{"formula": "YZrGe", "sg": "P4/nmm", "xc": "MACE-MPA-0 (machine-learned potential)", "Hill-averaged shear modulus GH [GPa]": 46.04, "VRH-averaged elastic modulus E [GPa]": 115.5, "elastic modulus C11 [GPa]": 126.3, "elastic modulus C12 [GPa]": 74.60, "elastic modulus C13 [GPa]": 41.18, "elastic modulus C33 [GPa]": 140.7}
{"formula": "tetragonal Lu-Hf-In compound LuHfIn", "sg": "P4/nmm, tetragonal", "xc": "MACE-MPA-0 (machine-learned potential)", "Hill-averaged shear modulus GH [GPa]": 32.28, "VRH-averaged elastic modulus E [GPa]": 85.67, "elastic modulus C11 [GPa]": 113.6, "elastic modulus C12 [GPa]": 69.22, "elastic modulus C13 [GPa]": 54.19, "elastic modulus C33 [GPa]": 163.9}
{"formula": "cubic W-Co compound WCo2", "sg": "Fd-3m, cubic", "xc": "PET-OMat-S (machine-learned potential)", "Hill-averaged shear modulus GH [GPa]": 119.7, "VRH-averaged elastic modulus E [GPa]": 306.5, "elastic modulus C11 [GPa]": 380.0, "elastic modulus C12 [GPa]": 158.4, "elastic modulus C44 [GPa]": 126.0, "ν_VRH": 0.280}
{"formula": "NiAs-type MgS", "xc": "PET-OMAD-S (machine-learned potential)", "Hill-averaged shear modulus GH [GPa]": 42.38, "VRH-averaged elastic modulus E [GPa]": 105.0, "energy difference ΔE with respect to the P63mc phase [meV/atom]": -48.34, "ν_VRH": 0.239, "longitudinal wave speed cL in a polycrystal [km/s]": 6.795, "polycrystalline transverse sound velocity [km/s]": 3.981}
{"formula": "hexagonal Au-Zn compound Au5Zn", "sg": "P-62m, hexagonal", "xc": "PET-OMat-S (machine-learned potential)", "Hill-averaged shear modulus GH [GPa]": 17.20, "VRH-averaged elastic modulus E [GPa]": 49.36, "elastic modulus C11 [GPa]": 143.4, "elastic modulus C12 [GPa]": 121.4, "elastic modulus C13 [GPa]": 107.9, "elastic modulus C33 [GPa]": 170.8}
{"formula": "orthorhombic Co-Ni-Ag-Al compound Co2NiAgAl4", "sg": "Pmm2, orthorhombic", "xc": "MACE-MPA-0 (machine-learned potential)", "Hill-averaged shear modulus GH [GPa]": 52.98, "VRH-averaged elastic modulus E [GPa]": 142.8, "ν_VRH": 0.348, "longitudinal wave speed cL in a polycrystal [km/s]": 5.980, "polycrystalline transverse sound velocity [km/s]": 2.891, "Debye temperature from elastic constants [K]": 413.0}
{"formula": "tetragonal KNa2VO4 (potassium sodium vanadium oxide)", "sg": "I-42m, tetragonal", "xc": "PET-MAD-S 1.6 (machine-learned potential)", "Hill-averaged shear modulus GH [GPa]": 20.23, "VRH-averaged elastic modulus E [GPa]": 52.97, "elastic modulus C11 [GPa]": 107.6, "elastic modulus C12 [GPa]": 23.79, "elastic modulus C13 [GPa]": 34.43, "elastic modulus C33 [GPa]": 46.21}
{"formula": "tetragonal SrCuAsF", "sg": "P4/nmm, tetragonal", "xc": "PET-MAD-S 1.6 (machine-learned potential)", "Hill-averaged shear modulus GH [GPa]": 27.93, "VRH-averaged elastic modulus E [GPa]": 73.86, "elastic modulus C11 [GPa]": 106.3, "elastic modulus C12 [GPa]": 48.66, "elastic modulus C13 [GPa]": 59.31, "elastic modulus C33 [GPa]": 79.18}
{"formula": "tetragonal Na2AlBO4", "sg": "I-4, tetragonal", "xc": "SevenNet-l3i5 (machine-learned potential)", "Hill-averaged shear modulus GH [GPa]": 55.65, "VRH-averaged elastic modulus E [GPa]": 140.9, "elastic modulus C11 [GPa]": 210.8, "elastic modulus C12 [GPa]": 40.24, "elastic modulus C13 [GPa]": 79.17, "elastic modulus C33 [GPa]": 110.1}
{"formula": "tetragonal Cs2KHfOF5", "sg": "I4mm, tetragonal", "xc": "LDA", "Hill-averaged shear modulus GH [GPa]": 21.88, "VRH-averaged elastic modulus E [GPa]": 57.07, "elastic modulus C11 [GPa]": 75.50, "elastic modulus C12 [GPa]": 47.97, "elastic modulus C13 [GPa]": 23.45}
{"formula": "monoclinic SrMnCl4 (strontium manganese chloride)", "sg": "P2/m, monoclinic", "xc": "rev-vdW-DF2", "Hill-averaged shear modulus GH [GPa]": 9.39, "VRH-averaged elastic modulus E [GPa]": 24.14, "largest on-site spin moment [μB]": 4.444, "ν_VRH": 0.285}
{"formula": "cubic Hf-Sn compound Hf3Sn", "sg": "Pm-3m, cubic", "xc": "MACE-MPA-0 (machine-learned potential)", "Hill-averaged shear modulus GH [GPa]": 41.52, "VRH-averaged elastic modulus E [GPa]": 112.3, "elastic modulus C11 [GPa]": 147.3, "elastic modulus C12 [GPa]": 115.8, "elastic modulus C44 [GPa]": 77.64, "ν_VRH": 0.352}
{"formula": "YZn2Ga2", "sg": "P4/nmm", "xc": "SevenNet-0 (machine-learned potential)", "Hill-averaged shear modulus GH [GPa]": 11.57, "VRH-averaged elastic modulus E [GPa]": 32.99, "elastic modulus C11 [GPa]": 81.51, "elastic modulus C12 [GPa]": 64.79, "elastic modulus C13 [GPa]": 67.91, "elastic modulus C33 [GPa]": 112.8}
{"formula": "tetragonal Ti-Fe-Ni compound Ti5Fe4Ni", "sg": "P4/mmm, tetragonal", "xc": "SevenNet-0 (machine-learned potential)", "Hill-averaged shear modulus GH [GPa]": 26.30, "VRH-averaged elastic modulus E [GPa]": 75.44, "elastic modulus C11 [GPa]": 262.9, "elastic modulus C12 [GPa]": 152.3, "elastic modulus C13 [GPa]": 156.0, "elastic modulus C33 [GPa]": 258.4}
{"formula": "orthorhombic HfS2 (hafnium sulfide)", "sg": "Pca2_1, orthorhombic", "xc": "r2SCAN", "Hill-averaged shear modulus GH [GPa]": 51.20, "VRH-averaged elastic modulus E [GPa]": 131.9, "ν_VRH": 0.288, "longitudinal wave speed cL in a polycrystal [km/s]": 5.012, "polycrystalline transverse sound velocity [km/s]": 2.736}
{"formula": "tetragonal Ir-Mn-Al compound IrMn2Al3", "sg": "P4/mmm, tetragonal", "xc": "SevenNet-0 (machine-learned potential)", "Hill-averaged shear modulus GH [GPa]": 29.26, "VRH-averaged elastic modulus E [GPa]": 79.61, "elastic modulus C11 [GPa]": 98.62, "elastic modulus C12 [GPa]": 89.96, "elastic modulus C13 [GPa]": 92.45, "elastic modulus C33 [GPa]": 114.7}
{"formula": "Ti3Pt", "sg": "Pm-3n", "xc": "SevenNet-l3i5 (machine-learned potential)", "Hill-averaged shear modulus GH [GPa]": 40.88, "VRH-averaged elastic modulus E [GPa]": 113.0, "elastic modulus C11 [GPa]": 235.3, "elastic modulus C12 [GPa]": 121.4, "elastic modulus C44 [GPa]": 32.68, "ν_VRH": 0.382}
{"formula": "rhombohedral LaLuRu2O6 (lanthanum lutetium ruthenium oxide)", "sg": "R3, rhombohedral", "xc": "SevenNet-0 (machine-learned potential)", "remark": "doubtful: it relaxed to a cell whose proportions differ from the given one's by over 8%", "Hill-averaged shear modulus GH [GPa]": 37.24, "VRH-averaged elastic modulus E [GPa]": 100.9, "elastic modulus C11 [GPa]": 177.2, "elastic modulus C12 [GPa]": 109.7, "elastic modulus C13 [GPa]": 79.52, "elastic modulus C33 [GPa]": 158.8}
{"formula": "tetragonal Mg-Ru-Ag-In compound MgRuAgIn", "sg": "P-42m, tetragonal", "xc": "MACE-MPA-0 (machine-learned potential)", "Hill-averaged shear modulus GH [GPa]": 41.22, "VRH-averaged elastic modulus E [GPa]": 109.0, "elastic modulus C11 [GPa]": 127.8, "elastic modulus C12 [GPa]": 91.87, "elastic modulus C13 [GPa]": 85.39, "elastic modulus C33 [GPa]": 137.6}
{"formula": "TaCo5", "sg": "P-62m", "xc": "EAM (force field)", "Hill-averaged shear modulus GH [GPa]": 70.80, "VRH-averaged elastic modulus E [GPa]": 190.6, "elastic modulus C11 [GPa]": 291.2, "elastic modulus C12 [GPa]": 171.5, "elastic modulus C13 [GPa]": 151.7, "elastic modulus C33 [GPa]": 326.5}
{"formula": "monoclinic Sc2MnC2 (scandium manganese carbide)", "sg": "C2/m, monoclinic", "xc": "PET-OMat-S (machine-learned potential)", "Hill-averaged shear modulus GH [GPa]": 69.86, "VRH-averaged elastic modulus E [GPa]": 178.3, "ν_VRH": 0.276, "longitudinal wave speed cL in a polycrystal [km/s]": 7.288, "polycrystalline transverse sound velocity [km/s]": 4.053, "Debye temperature from elastic constants [K]": 568.8}
{"formula": "rhombohedral CdSiH6", "sg": "R-3, rhombohedral", "xc": "PET-MAD-S 1.6 (machine-learned potential)", "Hill-averaged shear modulus GH [GPa]": 21.42, "VRH-averaged elastic modulus E [GPa]": 47.94, "elastic modulus C11 [GPa]": 43.64, "elastic modulus C12 [GPa]": -6.76, "elastic modulus C13 [GPa]": 18.48, "elastic modulus C33 [GPa]": 63.97}
{"formula": "Ca2Nb2Ni11Pd", "sg": "I4/mmm", "xc": "SevenNet-0 (machine-learned potential)", "Hill-averaged shear modulus GH [GPa]": 40.98, "VRH-averaged elastic modulus E [GPa]": 110.5, "elastic modulus C11 [GPa]": 170.8, "elastic modulus C12 [GPa]": 72.23, "elastic modulus C13 [GPa]": 110.3, "elastic modulus C33 [GPa]": 174.2}
{"formula": "Ta2NbGe2", "sg": "P4/mbm", "xc": "MACE-MPA-0 (machine-learned potential)", "Hill-averaged shear modulus GH [GPa]": 97.05, "VRH-averaged elastic modulus E [GPa]": 245.9, "elastic modulus C11 [GPa]": 289.0, "elastic modulus C12 [GPa]": 108.2, "elastic modulus C13 [GPa]": 129.1, "elastic modulus C33 [GPa]": 269.7}